Calculated properties

We ran r2SCAN with a full core hole on an O atom (neighbours Zn at 1.92 Å (which has 4 O), Zn at 1.96 Å (4 O), In at 2.27 Å (5 O), In at 2.27 Å (6 O); 2.49 Å from the defect) at an O vacancy (charge +2; the missing O was bonded to 2 In and 1 Zn; nearest metals In at 2.2 Å, Zn at 2.5 Å, Ga at 2.9 Å, In at 3.4 Å and Zn at 3.5 Å) in amorphous phase of InGaZnO4 (3 K/ps quench) (remark: such values missed their lab check; a learned potential made the glass) and found that its O K-edge XAS onset shift vs. the same atom in the defect-free structure is 0.09 eV and its O K-edge XAS centroid shift vs. the same atom in the defect-free structure is -0.10 eV.